* Hf4PdPt3Ge4 (space group P-43m), on the lattice of Ti4PdPt3Ge4: DFT-HSE06 frequency of the lowest Γ-point optical mode (negative values denote imaginary frequencies) 109.0 1/cm
* FeF4 (space group Cmmm), +1.5% uniaxial strain along [100], other dimensions held: MS0 (remark: not the ground state) total magnetic moment per atom 0.00 μB/atom
* Sc2NiAs (space group Amm2): DFT-HSE06 (remark: without LO-TO splitting) top zone-centre optical mode 260 1/cm
* Ba2La2O5 (space group C2/m): DFT-r2SCAN formation energy -3.26 eV per atom
* SrPb4Se4S (space group Immm): DFT-r2SCAN average distance d_avg from S to the 6 nearest atoms 3.044 Å
* TiCu2 (space group P6/mmm): MS1 mean atomic volume 12.9 Å^3/atom
* ScZrTaO6 (space group P42nm), +2.4% biaxial strain in the (001) plane, other dimensions held: DFT-HSE06 mean nearest-neighbour (NN) spacing 2.030 Å, shortest Zr nearest-neighbour distance 2.096 Å, longest Zr bond length in the first coordination shell 2.147 Å
* Al4TiGeO10 (space group Amm2): DFT-HSE06 mean atomic volume 10.0 Å^3/atom
* Sr2YScPt4Zn2 (space group C222): WC electronic density of states near the Fermi level (within about 0.2 eV) 0.483 states/eV per atom
* ZrNb2Mo (space group P4/mmm): vdW-DF3-opt1 electronic density of states near the Fermi level (within about 0.2 eV) 1.176 states/eV per atom, mean Fermi velocity ⟨vF⟩ 4.412 10⁵ m/s
* Al3NP2 (space group P3m1), -1% biaxial strain in the (0001) plane: DFT-HSE06 mean atomic volume 16.6 Å^3/atom
* CaAl2S4 (space group I422): DFT-r2SCAN frequency of the lowest Γ-point optical mode (negative values denote imaginary frequencies) 71.12 1/cm
* Sr2OBr2 (space group Ibam): WC formation energy -2.71 eV per atom
* In2AlGaB2N6 (space group P1), at 4.5 GPa: DFT-r2SCAN (remark: without LO-TO splitting) top zone-centre optical mode 1306 1/cm
* Co3NiTe8 (space group R-3): DFT-PBEsol incompressibility 103 GPa
* BeHgZn3S3Te2 (space group Cm): r2SCAN+rVV10 mh* (harmonic average over directions) 0.404 m_e